Within HSE06 hybrid DFT, Cu on Ge's site in α-quartz GeO2 (P3121) is found to have a closest copper–oxygen distance, charge state +2 of 1.76 angstrom, a magnitude of the Cu displacement from its lattice site for defect charge +2 of 0.87 angstrom, a closest copper–oxygen distance, charge state -1 of 1.82 angstrom, a magnitude of the Cu displacement from its lattice site for defect charge -1 of 0.16 angstrom, a closest copper–oxygen distance, charge state -2 of 1.91 angstrom and a magnitude of the Cu displacement from its lattice site for defect charge -2 of 0.10 angstrom.